| formula | symmetry | case | functional | remark | result |
|---|---|---|---|---|---|
| trigonal ordered Sn0.25Si0.25Ge0.5 | P3m1, trigonal | - | MS2 | - | density of states within about 0.2 eV of the Fermi level 0.040 states/eV per atom |
| Li2HgSiSSe3 | Cm | - | DFT (r2SCAN) | - | lowest optical phonon at the zone centre (negative if imaginary) 40.91 cm⁻¹ |
| trigonal ZrPt2SSe5 | P3m1, trigonal | - | r2SCAN+D3(BJ) | - | volume 22 Å³ per atom |
| rhombohedral cesium lead bromide | R-3c, rhombohedral | -1.5% biaxial strain in the (0001) plane | hybrid DFT (HSE06) | - | strain normal to the (0001) plane 2.146 % |
| GaAl4N2As3 | R3m | +1.5% biaxial strain in the (0001) plane | PET-MAD-S 1.6 (machine-learned potential) | - | volume 18 Å³ per atom |
| cubic Sn3P4 | P-43m, cubic | - | DFT (LDA) | - | lowest optical phonon at the zone centre (negative if imaginary) 79.31 cm⁻¹ |
| triclinic V2TaWGe8 | P-1, triclinic | - | DFT-PBEsol | - | formation energy -0.2 eV per atom |
| hexagonal molybdenum dinitride | P6_3/mmc, hexagonal | +1.6% uniaxial strain along [1-100] | DFT (r2SCAN) | - | energy relative to the unstrained cell 3.203 meV/atom; uniaxial stress, positive in tension 7.064 GPa |
| orthorhombic BaZn2O3 | Immm, orthorhombic | - | DFT (r2SCAN) | - | formation energy -2.0 eV per atom |
| Ti6Ga2C | P-62m | - | DFT (r2SCAN) | - | formation energy -0.5 eV per atom |
| rhombohedral Ag2PbCdCl6 | R3, rhombohedral | - | hybrid DFT (HSE06) | - | lattice constant a 6.997 Å; lattice constant c 18.81 Å; density 4.673 g/cm³; mean distance to the nearest neighbour 2.676 Å |
| tetragonal ordered BaS0.5Te0.5 | P4/mmm, tetragonal | - | DFT (r2SCAN) | - | density 4.631 g/cm³; mean distance to the nearest neighbour 3.388 Å; lattice constant a 4.792 Å; lattice constant c 6.782 Å; shortest distance from Ba to another atom 3.388 Å |
| cubic PtCuAl2 | Fm-3m, cubic | - | GAM | - | elastic constant C44 117.8 GPa; Poisson's ratio (Hill average) 0.342 |
| orthorhombic BaCaAg2Sn2 | Imm2, orthorhombic | -0.75% biaxial strain in the (100) plane | DFT-PBEsol | without LO-TO splitting | highest zone-center phonon frequency 161 cm⁻¹ |
| Hf2PtPd | Amm2 | - | HISS | - | calculated band gap 0.0 eV |
| hexagonal KTaSe2 | P-6m2, hexagonal | - | RPA@r2SCAN | - | formation energy -1.1 eV per atom |
| monoclinic MgV2Se4 | C2/m, monoclinic | - | hybrid DFT (HSE06) | doubtful: a missing or small moment may come from starting with too little spin, or none | density of states within about 0.2 eV of the Fermi level 0.193 states/eV per atom |
| monoclinic K2AcSbSe4 | P2/m, monoclinic | on the lattice of K2AcSbTe4 | DFT-PBEsol | - | lowest optical phonon at the zone centre (negative if imaginary) -86.82 cm⁻¹ |
| monoclinic CsRb2K2H5 | C2/m, monoclinic | - | DFT (LDA) | - | volume 23 Å³ per atom |
| rhombohedral TiTa4 | R-3m, rhombohedral | - | r2SCAN+SOC | - | density of states within about 0.2 eV of the Fermi level 1.488 states/eV per atom |
| tetragonal ordered MgS0.5Te0.5 | I-42d, tetragonal | - | DFT (r2SCAN) | - | formation energy -1.3 eV per atom |
| orthorhombic ordered Sn0.5Ge0.5O2 | Cmmm, orthorhombic | +3% biaxial strain in the (001) plane | DFT (r2SCAN) | - | energy relative to the unstrained cell 19.58 meV/atom; mean in-plane stress, positive in tension 9.597 GPa |
| Rb5NaS2Te | P4/mmm | - | DFT-PBEsol | - | mean electron effective mass 0.35 electron masses |
| Cu2ZnGeSeSTe2 | Cm | - | DFT-PBEsol | - | volume 23 Å³ per atom |